PBEsol+SOC gives a sheet of HgSiCSe (+1.5% biaxial strain in its plane) an electronic density of states near the Fermi level (within about 0.2 eV) of 0.405 states/eV per atom.
vdW-DF gives IrCuGa6 (#187) (under 4 GPa) an electronic density of states near the Fermi level (within about 0.2 eV) of 0.382 states/eV per atom.
GGA-PBE predicts that ZrTiSi4 (#22) (strained +4.5% in shear between [100] and [010]) has an electronic density of states near the Fermi level (within about 0.2 eV) of 0.354 states/eV per atom, a total energy per atom referenced to zero strain of 9.435 meV/atom and a τ_shear of 4.325 GPa.
rSCAN predicts that Hf3BC2 (#139) (under 16 GPa) has an electronic density of states near the Fermi level (within about 0.2 eV) of 0.242 states/eV per atom.
GGA-PBEsol predicts that Mo2Co (#140) (constrained to the Ta2Co lattice) has an electronic density of states near the Fermi level (within about 0.2 eV) of 1.191 states/eV per atom, a direction-averaged Drude plasma frequency of 3.638 eV, a ħω_p,c of 3.941 eV, a (ρλ)_avg over directions of 9.711 10⁻¹⁶ Ω m², an ab-plane ρ × λ of 10.70 10⁻¹⁶ Ω m² and a product of resistivity and electron mean free path along the c direction of 8.200 10⁻¹⁶ Ω m².
GGA-PBEsol predicts that WMo2 (#12) (-1% (001) biaxial strain) has an electronic density of states near the Fermi level (within about 0.2 eV) of 0.539 states/eV per atom, a total energy per atom referenced to zero strain of 5.205 meV/atom and a ⟨σ_∥⟩ (tension positive) of -5.272 GPa.
GGA-PBEsol predicts that Cu3Al5 (#6) (-1% uniaxial strain parallel to [100]) has an electronic density of states near the Fermi level (within about 0.2 eV) of 0.299 states/eV per atom.
GGA-PBEsol predicts that AgZn (#221) (constrained to the AgCd lattice) has an electronic density of states near the Fermi level (within about 0.2 eV) of 0.264 states/eV per atom and a Fermi velocity averaged over the Fermi surface of 14.59 10⁵ m/s.
LDA predicts that InB4Sb5 (#160) (remark: doubtful) has an electronic density of states near the Fermi level (within about 0.2 eV) of 0.251 states/eV per atom.
r²SCAN+rVV10 predicts that NbSTe (#187) (constrained to the ReSTe lattice) has an electronic density of states near the Fermi level (within about 0.2 eV) of 1.132 states/eV per atom.
LDA (VWN) predicts that HfWN2 (P-6m2) has an electronic density of states near the Fermi level (within about 0.2 eV) of 0.176 states/eV per atom and a Fermi velocity averaged over the Fermi surface of 2.826 10⁵ m/s.
In experiments on La2NiO4 (phase not stated), the ordered moment is 1.68 μB (for Ni, neutron diffraction). GGA-PBEsol predicts that La2NiO4 (#139) has an electronic density of states near the Fermi level (within about 0.2 eV) of 0.258 states/eV per atom, a spin polarization ratio near the Fermi energy of -57.31 % and a highest spin magnetic moment among all atomic sites of 0.366 Bohr magnetons.